First-principles data

1. Ba2BiO2(AsO4) (space group No. 36): DFT-HSE06 calculated direct band gap 4.10 eV